Q: What does DFT-HSE06 give for Y2HfTiN2O4 [No. 5] (remark: doubtful: the cell and its end members may not have kept one structure)?
A: The enthalpy of mixing ΔH_mix from the I212121 end members YTiNO2 and YHfNO2 is 5.791 meV/atom.